First-principles data

## half-Heusler LuPtBi in F-43m, (110) surface, 7.1 Å film
optB88-vdW results
remark: doubtful
work function: 4.02 eV

## CoFe(11-20) slab in No. 166, 6.2 Å film
GGA-PBEsol results
remark: doubtful
electronic DOS in a window of about ±0.2 eV centered on the Fermi energy: 1.277 states/eV per atom
near-E_F spin polarization: -64.77 %

## Cu2SeBr in No. 160, point defect Cl_Br, 25% Cl
r2SCAN meta-GGA results
electronic DOS in a window of about ±0.4 eV centered on the Fermi energy: 0.536 states/eV per atom

## In5PAs2Sb2 in R3m, (11-20) surface, 4.5 Å film
GGA-PBE results
ionization energy: 5.03 eV

## TaWMo2N4 in P2/m, neutral W-on-Mo antisite (site 1 of 2), 32-atom cell
r2SCAN meta-GGA results
mean outward NN displacement Δr around the defect: -0.017 Å
largest displacement magnitude among host-lattice atoms: 0.023 Å

## GeSi2N4 in No. 6, point defect In_Si (site 1 of 4), 1 in 8
GGA-PBEsol results
lattice parameter a: 7.847 Å
cell length b: 3.018 Å
lattice parameter c: 7.965 Å
average bond length at the dopant site (4 nearest neighbors): 2.018 Å
volume change per atom: 4.745 %

## 3R-molybdenum ditelluride, neutral point defect V_Te (site 1 of 2), 36-atom cell
rVV10 results
calculated largest eigenvalue gap in the neighborhood of the Fermi level: 0.449 eV
calculated HOMO-LUMO gap: 0.449 eV
measured: undoped MoTe2 (phase not stated): band gap 1.0 eV (bulk)

## In4GaBP3As3 in Cm
PET-MAD-S 1.6 (machine-learned potential) results
VRH shear modulus G: 36.82 GPa
modulus of elasticity (Hill average): 93.75 GPa
ω_max(Γ) of the simulation cell: 636.2 1/cm
excess enthalpy over a mechanical mixture of Cm In4Ga2P3As3 and Cm In4B2P3As3: 5.347 meV atom⁻¹
isotropic Poisson ratio (VRH): 0.273
empirically estimated Vickers hardness: 5.560 GPa

## Bi3Sb3Se4Te5 in No. 1, neutral point defect Se_i, 30-atom cell, from the pure elements
PET-OMAD-S+D3(BJ) (machine-learned potential) results
E_form: 1.00 eV

## zinc metagermanate ilmenite
DFT-LDA results
remark: doubtful: it includes the strain energy of another functional's geometry
formation energy from the elements: -1.91 eV atom⁻¹

## rubidium hexaiodoplatinate (Rb2PtI6) in No. 225, (111) surface plane, 19.3 Å film
HSE06@PBE results
electron affinity: 4.77 eV

## Ni3Sn3Bi(010) slab in No. 8, 4.1 Å film
r²SCAN+rVV10 results
remark: doubtful: it includes the strain energy of another functional's geometry
surface energy σ: 1.11 J/m^2

## MoHfS4 in No. 187
PBE+D3(BJ) results
lattice parameter a: 3.324 Å
lattice parameter c: 12.02 Å

## AlIn5As6 in No. 8
GGA-PBEsol results
minimum interatomic distance: 2.479 Å

## ScLaBiAlO6 in No. 146, point defect Sn_Al, 1 in 4
DFT-LDA results
calculated largest eigenvalue gap in the neighborhood of the Fermi level: 2.303 eV
calculated HOMO-LUMO gap: 0.000 eV

## Nb2PdS6, 2D sheet
GGA-PBE results
work function: 5.70 eV

## ordered W0.25Mo0.75S2 in No. 8, point defect Cr_Mo (site 2 of 2), 1 in 6
r²SCAN+D3(BJ) results
lattice parameter a: 6.311 Å
cell length b: 24.61 Å
lattice parameter c: 3.156 Å
average bond length at the dopant site (6 nearest neighbors): 2.327 Å
volume change per atom: -1.115 %

## Na2LiN3O6 in Imm2
SevenNet-l3i5 (machine-learned potential) results
average volume per atom: 12.8 A^3/atom

## GeCr2SiSe6, In substituting for Si in a sheet, 1 in 4
DFT-LDA results
remark: doubtful
ionization energy: 5.66 eV

## NbWS2Se2 in No. 8
rev-vdW-DF2 results
remark: doubtful: it includes the strain energy of another functional's geometry
formation energy from the elements: -0.89 eV atom⁻¹

## rhombohedral cesium germanium chloride(11-20) slab in No. 160, 11.6 Å film
GLLB-SC results
calculated energy gap: 4.38 eV

## ZrTeSe, 2D sheet
GGA-PBEsol results
remark: doubtful: the cell and its end members may not have kept one structure
E_mix (reference: ZrTe2 and ZrSe2 sheets of the same type): 5.117 meV atom⁻¹

## Ga3PAsSb(11-20) slab in No. 156, 4.1 Å film
GGA-PBEsol results
calculated smallest direct gap: 1.586 eV

## Sr2MnO4 in I4/mmm, neutral O vacancy (next to 1 Mn), 28-atom cell, from the pure elements
WC results
remark: doubtful: it includes the strain energy of another functional's geometry
E_form: 4.01 eV